Computed values

At the r²SCAN level, AlPt<sub>4</sub>La (space group Cmmm) shows a formation energy of -1.10 eV/atom.